Calculated properties

With r2SCAN+rVV10, we obtain for La6As3P2Se (C2/m) a lanthanum 5d occupation number per atom of 1.9, a lanthanum 4f occupation number per atom of 0.2, a centre of gravity of the occupied La 4f states with respect to the Fermi energy of -2.00 eV, an arsenic 4s occupation number per atom of 1.5, a centre of gravity of the occupied As 4s states with respect to the Fermi energy of -10.22 eV and an arsenic 4p occupation number per atom of 3.8.

Calculations on Pd$_9$Bi$_2$Sb (P4/mmm, No. 123) with r²SCAN yield a shear modulus G of 27.0 GPa, a Young's modulus (Y) of 76.2 GPa, a Poisson's ratio of 0.41, a volumetric mass density of 12.2 g/cm^3, a K of 144 GPa and an elastic anisotropy index Aᵁ of 0.08.

With r²SCAN, we obtain for CaNiAl$_3$ (P2$_1$/m, No. 11) an EFG V$_{zz}$ (Ca) of 2.54 ×10²¹ V/m², an EFG asymmetry parameter η at the Ca site of 0.03, a Ca quadrupolar coupling constant C$_Q$ (absolute value) of 2.50 MHz, a highest zero-field quadrupole resonance frequency of the Ca nuclei of 0.536 MHz, an EFG V$_{zz}$ (Ni) of 1.81 ×10²¹ V/m² and an EFG asymmetry parameter η at the Ni site of 0.90.

With r²SCAN, we obtain for La2RuIr3P4 (P-4m2) a formation energy per atom of -1.16 eV/atom.

Calculations on HgNpS2 (P-3m1) with r2SCAN+rVV10 yield a magnetic moment at the Np site of 2.97 μ_B and a magnetic moment at the S site of -0.10 μ_B.

Calculations on Ni$_{12}$CuGe$_3$ (P4/mmm, No. 123) with r²SCAN yield a plasma energy ħω_p of 2.66 eV, an RMS Fermi velocity of 1.96 ×10⁵ m/s, a product of electrical resistivity ρ and carrier mean free path λ of 16.2 ×10⁻¹⁶ Ω m², a smallest principal plasma frequency of 2.01 eV, a maximum Drude plasma frequency of 2.93 eV and a resistivity scaling figure of merit ρλ for the best axis of 13.6 ×10⁻¹⁶ Ω m².

Calculations on YIr2Al2 (I4/mmm) with r²SCAN yield a d$_{NN}$(Ir–Al) of 2.51 Å and a d$_{NN}$(Y–Ir) of 3.08 Å.

With r²SCAN, we obtain for Ti$_2$Cu$_3$Ga$_3$ (Pmmm, No. 47) a mean Bader basin volume V$_{Bader}$ of Ti of 10.4 Å^3, a mean Bader basin volume V$_{Bader}$ of Cu of 14.3 Å^3 and a mean Bader basin volume V$_{Bader}$ of Ga of 16.1 Å^3.

With GW (G0W0@r2SCAN), we obtain for ordered Mg$_{0.5}$Zn$_{0.5}$Se (Pmc2$_1$, No. 26) a theoretical electronic band gap of 3.60 eV.

Calculations on OsBr$_2$F$_2$ (Cmmm, No. 65) with r2SCAN+rVV10 yield a size of the spin moment per osmium atom with spin-orbit interaction included of 0.87 μ_B and a size of the spin moment per fluorine atom with spin-orbit interaction included of 0.15 μ_B.

Calculations on Ba$_4$LaPt$_3$O$_{12}$ (C2/m, No. 12) with HSE06 yield a theoretical electronic band gap of 0.00 eV.

With HSE06, we obtain for SrBiO$_3$ (R$\bar{3}$, No. 148) a theoretical electronic band gap of 0.00 eV.

With r2SCAN+rVV10 shifted to the HSE06 gap, we obtain for K$_2$PaTe$_3$ (C2/m, No. 12) a refractive index at 589 nm normal to the ab plane of 2.26, a refractive index at 589 nm for light polarized along b of 2.39 and an a-axis refractive index at 589 nm of 2.39.

Calculations on C$_{21}$H$_{48}$N$_3$NaZn (P1, No. 1) with r2SCAN+rVV10 yield an effective mass of holes in the [01$\bar{1}$] direction of 1.1 m₀.

Calculations on Rb$_4$Y$_3$NpS$_8$ (R$\bar{3}$m, No. 166) with r2SCAN+rVV10 yield a magnetization of 0.11 T.

Calculations on LaRh$_3$ (R$\bar{3}$m, No. 166) with r²SCAN yield an ε′(633 nm) of -11 and an ε$_2$ at 633 nm of 31.

Calculations on KAcSnO$_4$ (I4mm, No. 107) with r2SCAN shifted to the HSE06 gap yield a threshold energy for direct absorption of 1 per micrometer of 4.87 eV, a theoretical E$_{onset}$ − E$_g$ of 0.32 eV, a threshold energy for direct absorption of 10 per micrometer of 5.32 eV, a linear absorption coefficient (direct transitions, 589 nm) of 0.00 per μm and an ideal PCE at 0.5 μm absorber thickness (direct transitions only) of 0.0 %.

Calculations on Sc3IrAg2 (Cmmm) with r²SCAN yield an ε$_2$^inter(0.5 eV) of 85, an ε$_2$^inter(0.75 eV) of 32, an ε$_2$^inter(1 eV) of 16, an ε$_2$^inter(1.25 eV) of 14, an ε$_2$^inter(1.5 eV) of 12 and an ε$_2$^inter(2 eV) of 8.6.

Calculations on Rb3TbAc2Se6 (C2/m) with r2SCAN+rVV10 (remark: 4f levels left out) yield an energy above the convex hull of 13 meV per atom, a volumetric mass density of 5.46 g/cm^3 and a formation energy with SOC of -2.050 eV/atom.

With r²SCAN, we obtain for BaIn2Sn4 (Cmmm) a DOS at the Fermi level (SOC included) of 0.41 per eV per atom.

With r2SCAN+rVV10, we obtain for Ba$_8$AuBi$_5$ (I$\bar{4}$, No. 82) a theoretical electronic band gap of 0.79 eV.

With r2SCAN+rVV10 shifted to the HSE06 gap, we obtain for Rb$_2$NpS$_3$ (C2/m, No. 12) a static refractive index n(0) of 2.12, an ε$_∞$ of 4.49, a refractive index at a wavelength of 589 nm of 2.25, a static electronic birefringence of 0.143, a birefringence Δn at 589 nm of 0.247 and a threshold energy for direct absorption of 1 per micrometer of 2.61 eV.

With r²SCAN, we obtain for Ag$_2$TiV$_2$S$_6$ (C2/m, No. 12) a maximum integrated spin magnetization within an atomic sphere of 1.63 μ_B.

With HSE06, we obtain for SrAg$_2$F$_{11}$ (I4/mcm, No. 140) a theoretical electronic band gap of 1.79 eV.

Calculations on Ba$_2$NiBr$_6$ (P2$_1$/c, No. 14) with r2SCAN+U+rVV10 yield a mean Bader charge on barium atoms of 1.57 e, a mean Bader charge on nickel atoms of 1.02 e and a mean Bader charge on bromine atoms of -0.69 e.

With r2SCAN+rVV10, we obtain for K$_4$Ba$_2$GeSb$_4$ (Cc, No. 9) a formation energy per atom of -0.77 eV/atom.

Calculations on Sr$_2$YGaTe$_5$ (Cmc2$_1$, No. 36) with r2SCAN+rVV10 yield a bulk modulus divided by modulus of rigidity of 1.81, a longitudinal speed of sound of 3.37 km s⁻¹, a transverse elastic wave velocity v$_t$ of 1.90 km s⁻¹, a Debye-averaged speed of sound of 2.11 km s⁻¹, a Debye temperature of 196 K and a minimal lattice thermal conductivity (k$_{min}$) of 0.39 W/(m K).

Calculations on RbCeAgS$_3$ (Cmcm, No. 63) with r2SCAN+rVV10 yield a theoretical electronic band gap of 1.06 eV.

With r²SCAN, we obtain for MnFe$_2$CuN (P4/mmm, No. 123) a ρλ along the worst axis of 22.0 ×10⁻¹⁶ Ω m² and a spin polarization of the current of 43 %.

With r²SCAN, we obtain for NbFeAl$_2$ (P4/mmm, No. 123) (remark: With all its spins parallel, the crystal lies 22 meV per spin above this order in r2SCAN, which is far more than in the model. So its spins don't follow the model, and none of these values can be relied on) a mean local plus induced spin moment per Fe atom of 1.06 μ_B.

With r²SCAN, we obtain for the 99Ru Mössbauer effect in MnNiRuSn (F$\bar{4}$3m, No. 216) a Ru isomer shift relative to Ru metal of -0.51 mm/s and a Ru quadrupole coupling constant of 0.00 mm/s.

With r2SCAN + SOC, we obtain for MnF$_3$ (P4$_2$/mnm, No. 136) an anisotropy constant K of -1.31 MJ/m³ and a magnetic anisotropy energy (MAE) of -0.41 meV per magnetic atom.